Relaxed structures from a DFT study of Hf on Rh's site at the 1/2⟨110⟩ edge dislocation in Rh (Fm-3m)

They can include metastable forms and reference structures, such as a clean host or a free molecule. Learned potentials proposed many of the starting structures, and made any amorphous part.

The defect in the dipole's cell (HfRh743), relaxed in PBEsol with the first 502 atoms held:
744
Lattice="41.6992 0 0 0.0692 26.1953 2.3156 0 0 9.2623" pbc="T T T"
Rh 16.78 1.034 0.742
Rh 36.153 1.019 0.745
Rh 14 1.176 0.719
Rh 11.214 1.309 0.691
Rh 22.491 7.32 0.716
Rh 25.157 7.276 0.715
Rh 27.825 7.275 0.715
Rh 30.493 7.317 0.715
Rh 19.832 7.403 0.717
Rh 33.156 7.396 0.716
Rh 17.188 7.516 0.725
Rh 35.806 7.503 0.72
Rh 38.43 7.634 0.739
Rh 25.084 0.738 0.801
Rh 27.861 0.737 0.801
Rh 22.314 0.795 0.788
Rh 30.628 0.792 0.788
Rh 19.55 0.901 0.766
Rh 33.389 0.894 0.767
Rh 14.578 7.658 0.751
Rh 12.017 7.824 0.811
Rh 41.007 7.792 0.788
Rh 1.848 7.905 0.868
Rh 4.384 7.889 0.949
Rh 9.481 7.899 0.9
Rh 6.939 7.875 0.963
Rh 7.033 3.547 1.344
Rh 12.718 3.399 1.441
Rh 1.308 3.503 1.411
Rh 9.903 3.521 1.391
Rh 4.162 3.551 1.354
Rh 23.942 16.073 1.432
Rh 26.51 16.068 1.42
Rh 29.078 16.066 1.433
Rh 23.738 2.932 1.529
Rh 26.478 2.904 1.532
Rh 29.216 2.93 1.529
Rh 20.998 3.008 1.517
Rh 31.953 3.004 1.519
Rh 18.252 3.119 1.499
Rh 34.696 3.109 1.502
Rh 37.447 3.234 1.481
Rh 15.493 3.253 1.474
Rh 40.213 3.371 1.452
Rh 21.224 9.548 1.485
Rh 23.859 9.484 1.477
Rh 26.498 9.463 1.474
Rh 29.138 9.481 1.477
Rh 31.776 9.541 1.483
Rh 18.597 9.649 1.496
Rh 34.407 9.638 1.492
Rh 15.987 9.783 1.515
Rh 37.022 9.764 1.509
Rh 13.395 9.936 1.548
Rh 21.361 16.123 1.467
Rh 31.661 16.115 1.47
Rh 34.248 16.243 1.51
Rh 18.775 16.253 1.508
Rh 16.181 16.405 1.539
Rh 10.809 10.058 1.59
Rh 13.569 16.535 1.557
Rh 5.607 5.671 1.94
Rh 2.731 5.662 2.002
Rh 8.459 5.662 1.965
Rh 11.401 5.601 2.108
Rh 25.235 18.293 2.093
Rh 27.79 18.286 2.097
Rh 16.992 5.339 2.244
Rh 35.967 5.327 2.25
Rh 14.24 5.472 2.208
Rh 38.702 5.452 2.223
Rh 41.498 5.583 2.156
Rh 22.575 11.704 2.241
Rh 25.194 11.664 2.229
Rh 27.812 11.662 2.229
Rh 30.432 11.698 2.241
Rh 22.695 18.273 2.163
Rh 30.329 18.262 2.172
Rh 20.159 18.365 2.249
Rh 22.426 5.138 2.272
Rh 25.132 5.09 2.277
Rh 27.836 5.09 2.277
Rh 30.541 5.136 2.273
Rh 19.714 5.225 2.262
Rh 33.25 5.219 2.264
Rh 19.958 11.789 2.258
Rh 33.052 11.78 2.257
Rh 17.351 11.916 2.278
Rh 35.662 11.901 2.276
Rh 14.754 12.065 2.305
Rh 12.157 12.201 2.336
Rh 32.866 18.359 2.256
Rh 17.592 18.531 2.305
Rh 14.976 18.669 2.328
Rh 18.145 25.012 2.33
Rh 34.92 25 2.33
Rh 15.367 25.154 2.306
Rh 12.598 25.284 2.283
Rh 23.721 24.787 2.385
Rh 26.539 24.764 2.396
Rh 29.353 24.784 2.384
Rh 20.931 24.876 2.357
Rh 32.139 24.871 2.355
Rh 15.391 1.105 3.046
Rh 37.538 1.086 3.05
Rh 12.607 1.247 3.021
Rh 9.82 1.358 2.991
Rh 23.824 7.293 3.031
Rh 26.491 7.27 3.03
Rh 29.16 7.291 3.031
Rh 21.16 7.357 3.032
Rh 31.826 7.352 3.031
Rh 34.484 7.447 3.033
Rh 18.507 7.456 3.035
Rh 15.878 7.583 3.05
Rh 37.122 7.566 3.042
Rh 21.312 13.932 3.018
Rh 23.912 13.874 2.99
Rh 26.507 13.86 2.98
Rh 29.102 13.869 2.991
Rh 31.704 13.924 3.019
Rh 34.305 14.039 3.05
Rh 26.473 0.73 3.118
Rh 20.932 0.843 3.093
Rh 23.698 0.76 3.112
Rh 29.246 0.758 3.112
Rh 32.009 0.839 3.093
Rh 18.166 0.966 3.069
Rh 34.77 0.955 3.071
Rh 13.291 7.742 3.093
Rh 39.725 7.71 3.074
Rh 0.58 7.864 3.14
Rh 18.713 14.05 3.051
Rh 16.117 14.2 3.079
Rh 13.514 14.338 3.102
Rh 16.527 20.783 3.133
Rh 13.798 20.905 3.111
Rh 3.115 7.908 3.229
Rh 10.748 7.88 3.169
Rh 19.302 20.645 3.183
Rh 33.753 20.635 3.176
Rh 5.66 7.875 3.282
Rh 8.213 7.888 3.255
Rh 22.202 20.537 3.324
Rh 30.872 20.53 3.307
Rh 25.11 20.503 3.421
Rh 27.954 20.499 3.417
Rh 2.727 3.541 3.696
Rh 5.598 3.55 3.658
Rh 8.47 3.543 3.677
Rh 11.318 3.47 3.736
Rh 25.227 16.07 3.738
Rh 27.792 16.065 3.739
Rh 25.108 2.911 3.847
Rh 27.847 2.91 3.847
Rh 22.369 2.965 3.84
Rh 30.584 2.962 3.841
Rh 19.627 3.06 3.824
Rh 33.324 3.054 3.827
Rh 16.875 3.184 3.803
Rh 36.07 3.17 3.808
Rh 14.108 3.325 3.774
Rh 38.828 3.302 3.783
Rh 41.604 3.441 3.75
Rh 22.541 9.511 3.796
Rh 25.179 9.468 3.791
Rh 27.818 9.467 3.79
Rh 30.457 9.506 3.795
Rh 19.909 9.594 3.805
Rh 33.093 9.586 3.803
Rh 17.29 9.713 3.82
Rh 35.717 9.698 3.815
Rh 38.323 9.835 3.837
Rh 14.689 9.859 3.846
Rh 22.653 16.088 3.763
Rh 30.368 16.08 3.765
Rh 20.069 16.18 3.804
Rh 32.954 16.171 3.806
Rh 17.48 16.331 3.841
Rh 12.102 10.006 3.884
Rh 9.517 10.087 3.924
Rh 14.877 16.474 3.865
Rh 20.824 22.717 3.941
Rh 32.239 22.713 3.938
Rh 18.038 22.864 3.904
Rh 15.274 23.003 3.876
Rh 23.664 22.631 3.999
Rh 26.537 22.621 4.026
Rh 29.408 22.625 3.994
Rh 9.921 5.642 4.338
Rh 4.181 5.672 4.271
Rh 7.027 5.668 4.258
Rh 1.252 5.631 4.398
Rh 23.962 18.278 4.437
Rh 26.513 18.297 4.4
Rh 29.061 18.266 4.444
Rh 15.623 5.404 4.545
Rh 12.839 5.542 4.488
Rh 40.089 5.519 4.515
Rh 26.503 11.659 4.543
Rh 21.428 18.301 4.524
Rh 31.596 18.293 4.532
Rh 23.779 5.109 4.591
Rh 26.484 5.084 4.593
Rh 29.188 5.107 4.591
Rh 21.071 5.178 4.583
Rh 31.895 5.173 4.585
Rh 18.355 5.279 4.57
Rh 34.607 5.27 4.573
Rh 37.33 5.388 4.554
Rh 21.266 11.741 4.565
Rh 23.885 11.679 4.55
Rh 29.122 11.675 4.55
Rh 31.743 11.733 4.564
Rh 18.653 11.848 4.583
Rh 34.359 11.836 4.581
Rh 16.052 11.989 4.606
Rh 13.456 12.138 4.636
Rh 18.882 18.449 4.597
Rh 16.289 18.604 4.635
Rh 16.755 25.083 4.633
Rh 13.981 25.221 4.61
Rh 22.324 24.823 4.688
Rh 25.126 24.769 4.709
Rh 27.951 24.767 4.708
Rh 30.748 24.82 4.686
Rh 19.538 24.941 4.658
Rh 33.53 24.933 4.658
Rh 11.214 1.309 5.322
Rh 22.491 7.32 5.347
Rh 25.157 7.276 5.346
Rh 27.825 7.275 5.346
Rh 30.493 7.317 5.347
Rh 19.832 7.403 5.348
Rh 33.156 7.396 5.347
Rh 22.613 13.896 5.318
Rh 25.21 13.864 5.298
Rh 27.803 13.86 5.298
Rh 30.403 13.889 5.319
Rh 20.012 13.984 5.35
Rh 25.084 0.738 5.432
Rh 27.861 0.737 5.432
Rh 22.314 0.795 5.419
Rh 30.628 0.792 5.419
Rh 19.55 0.901 5.397
Rh 33.389 0.894 5.398
Rh 16.78 1.034 5.373
Rh 36.153 1.019 5.376
Rh 14 1.176 5.35
Rh 17.188 7.516 5.356
Rh 35.806 7.503 5.351
Rh 38.43 7.634 5.37
Rh 14.578 7.658 5.382
Rh 12.017 7.824 5.443
Rh 41.007 7.792 5.419
Rh 33.005 13.975 5.351
Rh 17.415 14.124 5.381
Rh 14.817 14.272 5.407
Rh 15.16 20.847 5.436
Rh 1.848 7.905 5.5
Rh 9.481 7.899 5.531
Rh 32.336 20.574 5.542
Rh 17.906 20.715 5.468
Rh 4.384 7.889 5.58
Rh 6.939 7.875 5.594
Rh 20.728 20.582 5.555
Rh 23.672 20.511 5.707
Rh 26.531 20.5 5.743
Rh 29.397 20.505 5.696
Rh 1.308 3.503 6.042
Rh 7.033 3.547 5.975
Rh 9.903 3.521 6.022
Rh 4.162 3.551 5.985
Rh 20.998 3.008 6.148
Rh 18.252 3.119 6.13
Rh 34.696 3.109 6.133
Rh 37.447 3.234 6.112
Rh 15.493 3.252 6.105
Rh 12.718 3.399 6.072
Rh 40.213 3.371 6.083
Rh 21.224 9.548 6.116
Rh 23.859 9.484 6.108
Rh 26.498 9.463 6.105
Rh 29.138 9.481 6.108
Rh 31.776 9.541 6.114
Rh 18.597 9.649 6.127
Rh 34.407 9.638 6.123
Rh 15.987 9.783 6.147
Rh 37.022 9.764 6.14
Rh 21.361 16.123 6.098
Rh 23.942 16.073 6.063
Rh 26.51 16.068 6.051
Rh 29.078 16.066 6.064
Rh 31.661 16.115 6.101
Rh 34.248 16.243 6.141
Rh 18.775 16.253 6.139
Rh 23.738 2.932 6.16
Rh 26.478 2.904 6.163
Rh 29.216 2.93 6.161
Rh 31.953 3.004 6.15
Rh 13.395 9.936 6.179
Rh 10.809 10.058 6.221
Rh 16.181 16.405 6.17
Rh 13.569 16.535 6.188
Rh 19.427 22.79 6.237
Rh 33.633 22.782 6.235
Rh 16.654 22.935 6.205
Rh 13.897 23.066 6.181
Rh 25.101 22.624 6.336
Rh 27.972 22.62 6.333
Rh 22.235 22.659 6.284
Rh 30.832 22.655 6.279
Rh 2.731 5.662 6.633
Rh 5.607 5.671 6.571
Rh 8.459 5.662 6.597
Rh 11.401 5.601 6.739
Rh 25.235 18.293 6.724
Rh 27.79 18.286 6.728
Rh 14.24 5.472 6.839
Rh 41.498 5.583 6.787
Rh 22.695 18.273 6.794
Rh 30.329 18.262 6.803
Rh 22.426 5.138 6.903
Rh 25.132 5.09 6.908
Rh 27.836 5.09 6.908
Rh 30.541 5.136 6.904
Rh 19.714 5.225 6.893
Rh 33.25 5.219 6.895
Rh 16.992 5.339 6.875
Rh 35.967 5.327 6.881
Rh 38.702 5.452 6.854
Rh 22.575 11.704 6.872
Rh 25.194 11.664 6.86
Rh 27.812 11.662 6.861
Rh 30.432 11.698 6.872
Rh 19.958 11.789 6.889
Rh 33.052 11.78 6.888
Rh 17.351 11.916 6.909
Rh 35.662 11.901 6.907
Rh 14.754 12.065 6.936
Rh 20.159 18.365 6.88
Rh 32.866 18.359 6.887
Rh 17.592 18.531 6.936
Rh 15.367 25.154 6.937
Rh 12.598 25.284 6.914
Rh 12.157 12.201 6.967
Rh 14.976 18.669 6.959
Rh 23.721 24.787 7.016
Rh 26.539 24.764 7.027
Rh 29.353 24.784 7.015
Rh 20.931 24.876 6.988
Rh 32.139 24.871 6.986
Rh 18.145 25.012 6.961
Rh 34.92 25 6.961
Rh 9.82 1.358 7.622
Rh 21.312 13.932 7.649
Rh 23.912 13.874 7.621
Rh 26.507 13.86 7.611
Rh 29.102 13.869 7.622
Rh 31.704 13.924 7.65
Rh 26.473 0.73 7.749
Rh 20.932 0.843 7.724
Rh 23.698 0.76 7.743
Rh 29.246 0.758 7.742
Rh 32.009 0.839 7.724
Rh 18.166 0.966 7.7
Rh 34.77 0.955 7.702
Rh 15.391 1.105 7.677
Rh 37.538 1.086 7.681
Rh 12.607 1.247 7.652
Rh 23.824 7.293 7.662
Rh 26.491 7.27 7.661
Rh 29.16 7.291 7.662
Rh 21.16 7.357 7.663
Rh 31.826 7.352 7.662
Rh 34.484 7.447 7.663
Rh 18.507 7.456 7.666
Rh 15.878 7.583 7.681
Rh 37.122 7.566 7.673
Rh 13.291 7.742 7.723
Rh 39.725 7.71 7.705
Rh 34.305 14.039 7.682
Rh 18.713 14.05 7.682
Rh 16.117 14.2 7.711
Rh 13.514 14.338 7.733
Rh 13.798 20.905 7.742
Rh 0.58 7.864 7.771
Rh 10.748 7.88 7.8
Rh 19.302 20.645 7.814
Rh 33.753 20.635 7.808
Rh 16.527 20.783 7.764
Rh 3.115 7.909 7.86
Rh 5.66 7.875 7.913
Rh 8.213 7.888 7.885
Rh 30.872 20.53 7.938
Rh 22.202 20.537 7.955
Rh 27.955 20.499 8.048
Rh 25.11 20.503 8.052
Rh 2.727 3.541 8.327
Rh 5.598 3.55 8.288
Rh 8.47 3.543 8.308
Rh 16.874 3.183 8.434
Rh 36.07 3.17 8.439
Rh 14.108 3.325 8.405
Rh 38.828 3.302 8.414
Rh 41.604 3.441 8.381
Rh 11.318 3.469 8.366
Rh 22.541 9.511 8.427
Rh 25.179 9.468 8.421
Rh 27.818 9.467 8.421
Rh 30.457 9.506 8.426
Rh 19.909 9.594 8.436
Rh 33.093 9.586 8.434
Rh 35.717 9.698 8.446
Rh 22.653 16.088 8.394
Rh 25.227 16.07 8.369
Rh 27.792 16.065 8.37
Rh 30.368 16.08 8.396
Rh 20.069 16.18 8.434
Rh 32.954 16.171 8.437
Rh 25.108 2.911 8.478
Rh 27.847 2.91 8.478
Rh 22.369 2.965 8.471
Rh 30.584 2.962 8.472
Rh 19.627 3.06 8.455
Rh 33.324 3.054 8.457
Rh 17.29 9.713 8.451
Rh 38.323 9.835 8.468
Rh 14.689 9.859 8.477
Rh 12.102 10.006 8.515
Rh 17.48 16.331 8.471
Rh 14.877 16.474 8.496
Rh 18.038 22.864 8.535
Rh 15.274 23.003 8.507
Rh 9.517 10.087 8.555
Rh 23.664 22.631 8.631
Rh 29.408 22.625 8.625
Rh 20.824 22.717 8.572
Rh 32.239 22.713 8.569
Rh 26.537 22.621 8.657
Rh 4.181 5.672 8.902
Rh 7.027 5.668 8.889
Rh 1.251 5.631 9.029
Rh 9.921 5.642 8.969
Rh 26.513 18.297 9.031
Rh 12.839 5.542 9.119
Rh 40.089 5.519 9.145
Rh 23.962 18.278 9.068
Rh 29.061 18.266 9.075
Rh 23.779 5.109 9.221
Rh 26.484 5.084 9.224
Rh 29.188 5.107 9.222
Rh 21.071 5.178 9.214
Rh 31.895 5.173 9.216
Rh 18.355 5.279 9.201
Rh 34.607 5.27 9.204
Rh 15.623 5.404 9.176
Rh 37.33 5.388 9.185
Rh 21.266 11.741 9.196
Rh 23.885 11.679 9.181
Rh 26.503 11.659 9.174
Rh 29.122 11.675 9.181
Rh 31.743 11.733 9.195
Rh 18.653 11.848 9.214
Rh 34.359 11.836 9.212
Rh 16.052 11.989 9.237
Rh 21.428 18.301 9.155
Rh 31.596 18.293 9.163
Rh 18.882 18.449 9.228
Rh 13.981 25.221 9.241
Rh 13.456 12.138 9.266
Rh 16.289 18.604 9.266
Rh 22.324 24.823 9.319
Rh 25.126 24.769 9.34
Rh 27.95 24.767 9.339
Rh 30.748 24.82 9.317
Rh 19.538 24.941 9.289
Rh 33.53 24.933 9.288
Rh 16.755 25.083 9.264
Rh 22.613 13.896 9.949
Rh 25.21 13.864 9.928
Rh 27.803 13.861 9.929
Rh 30.403 13.889 9.95
Rh 20.012 13.984 9.981
Rh 33.005 13.975 9.982
Rh 17.415 14.124 10.012
Rh 14.817 14.272 10.038
Rh 17.906 20.715 10.099
Rh 15.16 20.847 10.066
Rh 20.728 20.582 10.186
Rh 32.336 20.574 10.173
Rh 23.673 20.511 10.338
Rh 29.397 20.505 10.327
Rh 26.531 20.5 10.374
Rh 16.654 22.935 10.836
Rh 13.897 23.066 10.812
Rh 22.235 22.659 10.915
Rh 30.833 22.655 10.91
Rh 19.427 22.79 10.867
Rh 33.633 22.782 10.866
Rh 25.101 22.624 10.966
Rh 27.972 22.619 10.964
Rh 38.924 1.154 0.723
Rh 0.005 1.287 0.699
Rh 2.791 1.382 0.67
Rh 5.602 1.409 0.655
Rh 8.423 1.39 0.663
Rh 39.62 9.911 1.538
Rh 36.842 16.388 1.539
Rh 0.508 10.04 1.577
Rh 3.093 10.102 1.613
Rh 5.664 10.099 1.632
Rh 8.229 10.1 1.623
Rh 39.454 16.517 1.559
Rh 0.382 16.613 1.57
Rh 10.944 16.632 1.567
Rh 3.026 16.688 1.581
Rh 5.671 16.702 1.579
Rh 8.307 16.69 1.575
Rh 4.288 25.437 2.249
Rh 7.064 25.437 2.249
Rh 38.261 12.041 2.299
Rh 40.86 12.178 2.329
Rh 35.434 18.519 2.308
Rh 38.048 18.652 2.327
Rh 1.652 18.845 2.315
Rh 12.334 18.779 2.334
Rh 40.696 18.761 2.334
Rh 4.349 18.894 2.315
Rh 7.011 18.896 2.335
Rh 9.678 18.858 2.332
Rh 37.692 25.136 2.309
Rh 40.457 25.263 2.286
Rh 1.517 25.375 2.264
Rh 9.836 25.386 2.261
Rh 1.766 12.265 2.362
Rh 4.365 12.3 2.385
Rh 6.961 12.305 2.387
Rh 9.557 12.279 2.368
Rh 40.312 1.224 3.028
Rh 1.397 1.342 3
Rh 4.191 1.404 2.976
Rh 7.017 1.407 2.972
Rh 36.901 14.181 3.077
Rh 39.501 14.316 3.098
Rh 0.408 14.397 3.11
Rh 10.902 14.438 3.119
Rh 3.044 14.484 3.134
Rh 5.677 14.482 3.134
Rh 8.287 14.494 3.133
Rh 36.517 20.768 3.131
Rh 39.242 20.886 3.113
Rh 0.264 20.985 3.101
Rh 11.087 21.005 3.098
Rh 2.968 21.086 3.072
Rh 5.668 21.085 3.092
Rh 8.38 21.067 3.094
Rh 35.542 16.317 3.842
Rh 1.565 23.208 3.841
Rh 9.785 23.216 3.842
Rh 4.306 23.266 3.833
Rh 7.044 23.264 3.835
Rh 40.914 9.98 3.872
Rh 1.802 10.082 3.914
Rh 4.38 10.103 3.943
Rh 6.946 10.098 3.947
Rh 38.143 16.453 3.864
Rh 1.693 16.632 3.881
Rh 12.259 16.588 3.878
Rh 40.764 16.568 3.878
Rh 4.359 16.676 3.886
Rh 6.992 16.701 3.892
Rh 9.628 16.664 3.885
Rh 35.017 22.853 3.903
Rh 37.775 22.986 3.878
Rh 12.525 23.125 3.856
Rh 40.526 23.105 3.857
Rh 36.963 11.97 4.603
Rh 39.561 12.113 4.63
Rh 34.145 18.441 4.602
Rh 36.738 18.588 4.638
Rh 13.655 18.728 4.647
Rh 39.346 18.71 4.649
Rh 36.306 25.069 4.634
Rh 39.074 25.202 4.612
Rh 0.137 25.326 4.589
Rh 11.217 25.341 4.586
Rh 2.901 25.408 4.57
Rh 5.676 25.447 4.561
Rh 8.452 25.419 4.568
Rh 0.463 12.229 4.663
Rh 10.857 12.247 4.668
Rh 3.066 12.297 4.692
Rh 5.663 12.304 4.706
Rh 8.258 12.298 4.696
Rh 0.303 18.807 4.651
Rh 11.004 18.823 4.65
Hf 3 18.883 4.654
Rh 5.7 18.903 4.652
Rh 8.369 18.883 4.652
Rh 0.004 1.288 5.331
Rh 2.791 1.38 5.303
Rh 5.603 1.41 5.287
Rh 8.421 1.389 5.295
Rh 38.926 1.153 5.355
Rh 35.603 14.109 5.38
Rh 38.203 14.252 5.404
Rh 12.209 14.394 5.426
Rh 40.813 14.377 5.423
Rh 1.732 14.459 5.442
Rh 9.592 14.473 5.443
Rh 37.878 20.831 5.437
Rh 40.596 20.943 5.42
Rh 9.736 21.044 5.411
Rh 12.443 20.959 5.419
Rh 1.596 21.055 5.417
Rh 4.338 21.108 5.412
Rh 7.032 21.087 5.405
Rh 4.355 14.5 5.455
Rh 6.972 14.508 5.454
Rh 35.142 20.703 5.464
Rh 39.62 9.909 6.169
Rh 0.508 10.041 6.209
Rh 3.093 10.101 6.246
Rh 36.842 16.388 6.171
Rh 39.455 16.519 6.187
Rh 0.391 16.623 6.196
Rh 10.943 16.632 6.198
Rh 3.026 16.661 6.222
Rh 5.662 16.712 6.206
Rh 8.307 16.692 6.203
Rh 36.397 22.921 6.205
Rh 39.146 23.05 6.183
Rh 0.172 23.183 6.173
Rh 2.935 23.244 6.151
Rh 8.421 23.249 6.153
Rh 11.155 23.176 6.164
Rh 5.698 23.297 6.157
Rh 5.663 10.1 6.264
Rh 8.23 10.098 6.255
Rh 38.262 12.042 6.93
Rh 35.434 18.519 6.94
Rh 37.69 25.137 6.94
Rh 40.454 25.266 6.918
Rh 1.52 25.375 6.894
Rh 4.285 25.437 6.88
Rh 7.066 25.44 6.88
Rh 9.837 25.388 6.892
Rh 40.861 12.18 6.96
Rh 1.764 12.268 6.993
Rh 4.367 12.302 7.016
Rh 6.96 12.307 7.018
Rh 9.556 12.28 6.999
Rh 38.048 18.653 6.964
Rh 1.652 18.845 6.989
Rh 12.334 18.779 6.966
Rh 40.695 18.765 6.968
Rh 4.35 18.894 6.989
Rh 7.011 18.899 6.969
Rh 9.678 18.858 6.97
Rh 1.397 1.342 7.63
Rh 4.192 1.404 7.606
Rh 7.015 1.405 7.604
Rh 40.314 1.222 7.659
Rh 36.903 14.182 7.708
Rh 39.506 14.318 7.729
Rh 0.423 14.427 7.748
Rh 39.243 20.888 7.741
Rh 0.252 20.993 7.728
Rh 11.088 21.005 7.73
Rh 2.968 21.055 7.715
Rh 5.68 21.093 7.719
Rh 8.38 21.069 7.721
Rh 10.901 14.439 7.75
Rh 3.044 14.464 7.782
Rh 5.662 14.512 7.771
Rh 8.283 14.495 7.764
Rh 36.517 20.768 7.763
Rh 40.914 9.981 8.503
Rh 1.801 10.081 8.545
Rh 35.543 16.317 8.473
Rh 38.145 16.455 8.496
Rh 12.258 16.588 8.509
Rh 40.767 16.571 8.508
Rh 1.705 16.655 8.525
Rh 4.347 16.7 8.53
Rh 6.989 16.703 8.521
Rh 9.626 16.666 8.517
Rh 35.017 22.852 8.534
Rh 37.775 22.986 8.509
Rh 12.525 23.125 8.487
Rh 40.519 23.107 8.493
Rh 1.564 23.202 8.465
Rh 9.786 23.216 8.473
Rh 4.308 23.26 8.457
Rh 7.05 23.266 8.47
Rh 4.38 10.103 8.574
Rh 6.946 10.1 8.577
Rh 36.963 11.97 9.233
Rh 34.142 18.441 9.233
Rh 39.073 25.202 9.246
Rh 0.138 25.322 9.222
Rh 11.218 25.341 9.218
Rh 2.901 25.408 9.201
Rh 5.676 25.443 9.194
Rh 8.453 25.42 9.201
Rh 39.561 12.113 9.259
Rh 0.462 12.233 9.292
Rh 10.857 12.248 9.299
Rh 3.066 12.294 9.322
Rh 5.664 12.309 9.335
Rh 8.258 12.298 9.326
Rh 36.736 18.589 9.269
Rh 13.659 18.728 9.279
Rh 39.364 18.711 9.281
Rh 0.3 18.808 9.283
Rh 11.007 18.823 9.282
Rh 3 18.875 9.283
Rh 5.704 18.902 9.283
Rh 8.35 18.883 9.283
Rh 36.306 25.069 9.266
Rh 35.603 14.11 10.011
Rh 38.202 14.252 10.034
Rh 1.612 21.029 10.034
Rh 9.734 21.042 10.041
Rh 4.322 21.08 10.029
Rh 7.029 21.086 10.039
Rh 12.209 14.394 10.057
Rh 40.809 14.376 10.052
Rh 1.731 14.462 10.079
Rh 4.356 14.504 10.091
Rh 6.976 14.507 10.083
Rh 9.593 14.472 10.073
Rh 35.143 20.702 10.095
Rh 37.881 20.83 10.067
Rh 40.599 20.942 10.054
Rh 12.442 20.958 10.05
Rh 36.399 22.921 10.836
Rh 39.15 23.048 10.815
Rh 0.199 23.157 10.795
Rh 8.416 23.247 10.785
Rh 11.154 23.175 10.794
Rh 2.936 23.262 10.762
Rh 5.673 23.268 10.78
